crystal; symmetry; theory; isotropic shear modulus μ (Hill approximation) [GPa]; Young's modulus (Voigt–Reuss–Hill average) [GPa]
La2LuTaO7; Cmmm; MACE-MPA-0 (machine-learned potential); 69.77; 178.7